gallium impurity diffusion along the Σ7 [-111](321) STGB of FCC aluminum was studied in r2SCAN (remark: this method missed its lab check; may depend on the cell's width), where its migration energy of the Ga interstitial or interstitialcy along [-111] equals 0.86 eV and its migration energy of the Ga interstitial or interstitialcy along [1-45] equals 0.86 eV.
cyclo[CH2CH2CH2CH2CHCH] adsorbed on Ru(10-11) was studied in optB88-vdW//rev-vdW-DF2 (remark: the same calculation in rev-vdW-DF2 missed its lab check), where its chemisorption or physisorption energy (negative if bound) equals -1.61 eV and its formation energy relative to CH4(g) and H2(g) equals 3.60 eV.
Within r2SCAN with HSE06 band edges + a polaron self-interaction correction, a substitutional In impurity at the Hf site (In_Hf) in HZO (HfZrO4) (P21) (ordered alloy, under the most favorable growth conditions for the defect, Δμ_In = -2.98 eV and Δμ_Hf = -9.21 eV relative to the elemental phases) (remark: not checked against measurements) is found to have a defect formation energy ΔHD,q (q = 0, EF = EV) of 1.94 eV.
Within HSE06-D3(BJ)//r2SCAN+rVV10, the ligand transfer F* + SiHCl(CH3)2 → Cl* + SiHF(CH3)2, which hands Cl to a top Al atom (originally bonded to 3 O and 3 F) on F-terminated α-Al2O3(0001) (15.3 F/nm²) (1.37 nm² surface cell) (remark: not checked against measurements; a surface atom is also pulled from its site) is found to have an E(adsorbed products) − E(separated reactants) of 1.49 eV.